{"formula": "K on W's site in amorphous WSi2", "case": "mean over sites", "xc": "RPBE on r2SCAN geometries", "remark": "not checked against measurements; a learned potential made the glass; only 2 sites gave a value; sites were chosen for an easy hop of the host's atom", "migration energy for exchange with a neighbouring W vacancy [eV]": 1.29}
{"formula": "SiO2 on (001) silicon (model 4)", "case": "O atom (bonded to 2 Si at 1.63 to 1.64 Å with an angle of 130°; 2.0 Å from the defect's centre; 2.4 Å into the amorphous SiO2 from the interface) at a Si dangling bond (backed by three O) with added F (charge 0; 4.0 Å into the amorphous SiO2 from the interface) in a stack", "xc": "HSE", "remark": "one small model of the interface", "ground-state IAO charge of O [e]": -0.92}
{"formula": "one Si atom on free-standing monovacancy (V_C) graphene", "xc": "RPBE-D3(0) on r2SCAN+rVV10 geometries", "remark": "barely checked against measurements", "energy relative to an adatom on the pristine sheet, at its deepest site [eV]": -7.54}
{"formula": "cubic Sc2O3", "sg": "Ia-3, #206", "case": "substitutional Al impurity at the Sc site, Sc site surrounded by 6 O atoms averaging 2.12 Å away, m_tot(q = +1) = 1 μB, m_tot(q = 0) = 0 μB, q = +1 not in its ground-state configuration", "xc": "DD-r2SCAN", "remark": "from an extrapolated curve; such barriers missed their lab check, and real ones can be far lower", "classical barrier for hole capture at charge state 0 (configuration-coordinate diagram) [eV]": 0.02, "non-radiative hole-capture barrier by Marcus theory, starting from charge state 0 [eV]": 0.04}
{"formula": "Ir(111), with a quarter layer of O in fcc hollows (2×2)", "case": "Nb atom (in Cl4Nb; bonded to 4 Cl, and to O and 2 Ir of the surface) of reacted NbCl5 (split into Cl4Nb (on Ir and O) and Cl (on Ir)), coverage 0.98 per nm²", "xc": "RPBE ΔSCF on r2SCAN+rVV10 geometries", "remark": "not checked against measurements; other products may be lower; less sure for a transition metal in a compound", "XPS chemical shift of Nb 3d5/2 vs. Nb bonded to 5 Cl in NbCl5(g) (adsorbate-free surface work function added) [eV]": -3.98}
{"formula": "polar orthorhombic (Pca21) ZrO2 with Al on 3.12% of the cation sites and Cl on 1.56% of the anion sites", "case": "stress-free, single Zr31AlO63Cl special quasirandom structure, lowest-barrier path found without constraints for polarization reversal in 32 formula units", "xc": "HSE06 on r2SCAN+rVV10 geometries", "remark": "not checked against measurements", "energy barrier for polarization reversal [meV per formula unit]": 32.1}
{"formula": "C1 Hf1", "sg": "Fm-3m, #225", "case": "diffusion of interstitial Na", "xc": "r²SCAN", "Bader atomic charge of sodium in the transition-state configuration [e]": 0.70, "m_Na at the TS [μB]": 0, "relaxation volume at the saddle point [Å³]": 19.3, "shortest Na–C separation in the transition-state geometry [Å]": 1.99, "shortest Na–Hf separation in the transition-state geometry [Å]": 2.13}
{"formula": "system of one F atom and an unsupported 1H-WSe2 monolayer with one vacant Se site in its upper face", "xc": "transition-state theory on r2SCAN+rVV10", "remark": "not checked against measurements; bonds of the sheet break open; the atom probably desorbs more easily than it passes; rough, by a factor of ten or more; no tunnelling", "log10 of the penetration rate constant in s⁻¹ from the landing site when arriving from above, 25 °C": -73.0, "log10 of the prefactor for crossing the barrier through the sheet in s⁻¹ (from where it lands from above, 25 °C)": 12.7, "log10 of the penetration rate constant in s⁻¹ from the landing site when arriving from above, 400 °C": -25.2, "log10 of the prefactor for crossing the barrier through the sheet in s⁻¹ (from where it lands from above, 400 °C)": 12.7}